| Formula | Space group | System | Functional | Remark | Result |
|---|---|---|---|---|---|
| a-SiO₂ (normal density, bond-switching model) | - | one N2 molecule | transition-state theory on rev-vdW-DF2 on r2SCAN+rVV10 geometries | the same calculation in r2SCAN+rVV10 missed its lab check on average over such films; the glass is a bond-switching model; uncertain by an order of magnitude or more; this model of silica is too open, and so too permeable; in some cells the top is approximate, as no saddle converged | median log10 gas permeability over 5 cells (mol·m⁻¹·s⁻¹·Pa⁻¹, dilute limit, 25 °C) -30.7; median log10 gas permeability over 5 cells (mol·m⁻¹·s⁻¹·Pa⁻¹, dilute limit, 200 °C) -25.0; median log10 gas permeability over 5 cells (mol·m⁻¹·s⁻¹·Pa⁻¹, dilute limit, 400 °C) -22.1; median log10 gas permeability over 5 cells (mol·m⁻¹·s⁻¹·Pa⁻¹, dilute limit, 900 °C) -19.0 |
| rutile TiO2 with 1 Sn for Ti in 8 formula units | - | (101) film clamped to the lattice of RuO2, space group P1, the ideal rutile cell's axes, single domain at 0 K and fixed strain | PBEsol | the same calculation in r2SCAN+rVV10 missed its lab check; a very soft mode makes the permittivity uncertain normal to the film; functionals disagree on whether it's polar; for one orientation of the dopants; the cell is polar, so this may be a frozen ferroelectric's response; undoped rutile TiO2 comes out much too soft | average static dielectric constant 244; static dielectric constant perpendicular to the film 307; static dielectric constant along a 322; εb(0) 189; c-axis static dielectric constant 222 |
| non-crystalline Ga₂O₃ | - | O atom (bonded to 3 Ga; 3.67 Å from the defect) at an O vacancy holding one H (charge +1; as H on metal; the missing O was bonded to 3 Ga; nearest metals Ga at 1.9 Å, Ga at 2.2 Å, Ga at 2.3 Å, Ga at 3.3 Å and Ga at 3.7 Å) | r2SCAN | not checked against measurements; a learned potential made the glass; without the cell's charged background, about 0.2 eV higher per unit of positive charge; with the core hole its sign may differ | ΔEB(O 1s, initial state) with respect to the pristine-film O average 0.36 eV; initial-state O 1s core-level binding energy shift relative to the same atom in the defect-free structure -0.24 eV |
| isolated neutral N–Ge diatomic system | - | lowest electronic state found, head-on collision, vs. center-of-mass energy | scalar-relativistic CCSD(T) | not checked against measurements | internuclear separation at closest approach for E = 1000 eV 0.3838 Å; internuclear separation at closest approach for E = 3000 eV 0.2391 Å |
| gaseous BMe(OEt)⁺ | - | singlet, cation of: ethoxo(methyl)boron | ωB97X-D3(BJ) | - | ZPVE 3.028 eV |
| NiSi | Pnma, #62 | Pt substituting for Si (Pt_Si), chemical potentials bounded by the elemental phases or spontaneous vacancy formation, competing compounds not considered | RPBE on r2SCAN geometries | not checked against measurements; may not be converged with the cell's size | E_sol(Pt), Ni-rich, μ_Pt = E_bulk(Pt) 0.14 eV; E_sol(Pt), Si-rich, μ_Pt = E_bulk(Pt) 1.06 eV |
| reaction Ru(acac)3* + O* → Ru(CH3C(O)CHC(CH2)O)(acac)2* + OH* on Ru(0001) precovered with 5.0 O per nm² | - | 1.59 nm² cell, acac: acetylacetonate | RPBE//rev-vdW-DF2 | - | barrier height from the separately adsorbed reactants 1.01 eV |
| vacuum-separated HfO₂ (101) slab containing 8 cation planes and constructed from the non-centrosymmetric orthorhombic structure (space group Pca2_1) | - | polar along c, each face carrying 3 H₂O per 36 Å² surface cell | r2SCAN+rVV10 | not checked against measurements; it may have no barrier to the lower form; only metastable | average bond length of H₂O coordinated to 1 cation on the positively polarized surface 2.31 Å; Bader charge averaged over H₂O species bonded to 1 cation at the surface with positive bound charge 0.00 e |
| amorphous InGaZnO₄ with a low mass density of 5.24 g cm⁻³ | - | O atom (bonded to 1 In, 1 Ga and 1 Zn at 1.83 to 2.30 Å), pristine structure from quench run 5 | LAK on r2SCAN geometries | such values missed their lab check; a learned potential made the glass | ¹⁷O quadrupole coupling constant (C_Q) 4.22 MHz |
| bare Cu(111) surface | - | reaction Ru(tmm)(CO)3 → Ru(tmm)(CO)2* + CO* (Ru(tmm)(CO)3 = tricarbonyl(trimethylenemethane)ruthenium) at a full inhibitor layer of hexafluoroacetylacetone (enol) (bound by Hhfac → C5HO2F6* + ½ H2; 2.7 per nm²), simulation cell cross-section 1.48 nm² | optB88-vdW//r2SCAN+rVV10 | not checked against measurements; a higher saddle may lie on the way; from a constrained structure, not a true saddle; the inhibitors move aside, over an unknown barrier | ETS relative to the separated reactants 1.72 eV; barrier height measured from the adsorbed state 2.24 eV; ΔETS, inhibited minus uninhibited surface, each at its best site 1.76 eV |
| Au_ad on the Al-terminated (001) surface of AuAl (P21/m) | - | ideally cut slab, termination of lowest surface energy, bulk cell with β = 92° | PBEsol + transition-state theory with r2SCAN vibrations | the same calculation in r2SCAN missed its lab check on pure metals' adatoms; its lowest form is Al vacancy plus Al adatom plus Au adatom; a lower path may exist; this ideal face wouldn't be stable in equilibrium | log10 of the single-defect diffusivity transverse to [010] in cm² s⁻¹ at 300 °C -11.2; log₁₀ δD (surface mass transport, cm³/s, 100 °C, across [010], stoichiometric) -27.6; log₁₀ δD (surface mass transport, cm³/s, 300 °C, across [010], stoichiometric) -21.5; log₁₀ δD (surface mass transport, cm³/s, 400 °C, across [010], stoichiometric) -19.8 |
| tetragonal TiPbO₃ | - | F substituting for O (F_O), Wyckoff 1b site, 1-fold coordinated by Ti, mean neighbour distance 1.76 Å | DD-RSH-CAM | this method missed its lab check on levels | E_ZPL (hole capture, initial charge 0) 2.33 eV; lattice reorganization energy λ (h⁺ capture, initial q = 0) 1.19 eV; average phonon energy for hole capture in charge state 0 81 meV; lower limit on the Huang–Rhys factor for hole capture by a center of charge 0 14.7; classical barrier for nonradiative hole capture in charge state 0 0.28 eV; emission peak energy for radiative hole capture in charge state 0 1.14 eV |